Formula & Symmetry & Functional & Result \\
\hline
Ti3Ir & Immm & r2SCAN meta-GGA & DOS at E$_{F}$ with SOC 0.84 per eV per atom; E$_{coh}$ (SOC) 5.69 eV/atom \\
hexagonal Sn$_{2}$Ca$_{6}$P & P-62m & r2SCAN meta-GGA & DOS at E$_{F}$ with SOC 0.38 per eV per atom \\
monoclinic SnAu$_{6}$Ba$_{2}$Sb & C2/m & r2SCAN meta-GGA & DOS at E$_{F}$ with SOC 0.38 per eV per atom \\
monoclinic Pd$_{8}$SbAs$_{2}$ & C2/m & r2SCAN meta-GGA & DOS at E$_{F}$ with SOC 0.37 per eV per atom \\
rhombohedral NiI$_{3}$ & R-3 & r²SCAN+U+rVV10 & DOS at E$_{F}$ with SOC 0.76 per eV per atom \\
K2PaNpSe4 & P2/m & r²SCAN+rVV10 & DOS at E$_{F}$ with SOC 0.45 per eV per atom \\
orthorhombic SnPt$_{3}$Ni & Pnma & r2SCAN meta-GGA & DOS at E$_{F}$ with SOC 0.63 per eV per atom \\
trigonal AuCoSb$_{2}$ & P-3m1 & r2SCAN meta-GGA & DOS at E$_{F}$ with SOC 0.50 per eV per atom \\
tetragonal Sn$_{4}$CuPt$_{3}$Ba$_{2}$ & P-4m2 & r2SCAN meta-GGA & DOS at E$_{F}$ with SOC 0.48 per eV per atom \\
orthorhombic AlPtRh$_{2}$ & Cmmm & r2SCAN meta-GGA & DOS at E$_{F}$ with SOC 0.70 per eV per atom; E$_{coh}$ (SOC) 5.37 eV/atom \\
Mg4Rh7Sb6 & Im-3m & r2SCAN meta-GGA & DOS at E$_{F}$ with SOC 0.27 per eV per atom \\
orthorhombic Zn$_{5}$TaTi$_{6}$ & Immm & r2SCAN meta-GGA & DOS at E$_{F}$ with SOC 0.74 per eV per atom; E$_{coh}$ (SOC) 3.74 eV/atom \\
NbVWMo2 & P21/m & r2SCAN meta-GGA & DOS at E$_{F}$ with SOC 0.53 per eV per atom \\
monoclinic BiSr$_{3}$O$_{6}$ & P2$_{1}$/c & r2SCAN meta-GGA & DOS at E$_{F}$ with SOC 0.39 per eV per atom \\
RhTh4Se2S & P2/m & r²SCAN+rVV10 & DOS at E$_{F}$ with SOC 0.60 per eV per atom \\
trigonal In$_{2}$Pt$_{3}$PdLa$_{2}$ & P3m1 & r2SCAN meta-GGA & DOS at E$_{F}$ with SOC 0.48 per eV per atom \\
hexagonal InPtPdGd & P6$_{3}$mc & r2SCAN meta-GGA & DOS at E$_{F}$ with SOC 0.54 per eV per atom \\
monoclinic AlAu$_{2}$Ca$_{2}$ & C2/m & r2SCAN meta-GGA & DOS at E$_{F}$ with SOC 0.58 per eV per atom \\
TiVWAl & F-43m & r2SCAN meta-GGA & DOS at E$_{F}$ with SOC 0.29 per eV per atom; E$_{coh}$ (SOC) 5.34 eV/atom \\
triclinic UPdSe$_{6}$ & P-1 & r²SCAN+rVV10 & DOS at E$_{F}$ with SOC 0.50 per eV per atom \\
rhombohedral AlAu$_{4}$Ag$_{2}$Ca & R-3m & r2SCAN meta-GGA & DOS at E$_{F}$ with SOC 0.23 per eV per atom \\
cubic PtSrSi & P2$_{1}$3 & r2SCAN meta-GGA & DOS at E$_{F}$ with SOC 0.17 per eV per atom \\
tetragonal AuMg$_{4}$Ge & P4/mmm & r2SCAN meta-GGA & DOS at E$_{F}$ with SOC 0.32 per eV per atom \\
TiPdAu4 & P21/m & r2SCAN meta-GGA & DOS at E$_{F}$ with SOC 0.55 per eV per atom \\
orthorhombic Co$_{6}$Hf$_{5}$Sc & Cmmm & r2SCAN meta-GGA & DOS at E$_{F}$ with SOC 0.37 per eV per atom; E$_{coh}$ (SOC) 5.58 eV/atom \\
AgAu5Ga2 & Immm & r2SCAN meta-GGA & DOS at E$_{F}$ with SOC 0.31 per eV per atom \\
BiFeOTe2 & P1 & r2SCAN meta-GGA & DOS at E$_{F}$ with SOC 0.29 per eV per atom \\
triclinic MnTl$_{2}$F$_{8}$ & P-1 & r²SCAN+U & DOS at E$_{F}$ with SOC 0.06 per eV per atom \\
orthorhombic Al$_{4}$PtNiSr$_{2}$ & Amm2 & r2SCAN meta-GGA & DOS at E$_{F}$ with SOC 0.46 per eV per atom \\
Ti7Bi4 & C2/m & r2SCAN meta-GGA & DOS at E$_{F}$ with SOC 0.60 per eV per atom \\
orthorhombic SnAl$_{2}$La$_{6}$ & Immm & r2SCAN meta-GGA & DOS at E$_{F}$ with SOC 0.90 per eV per atom \\
Mg4PbSi & P4/mmm & r2SCAN meta-GGA & DOS at E$_{F}$ with SOC 0.04 per eV per atom \\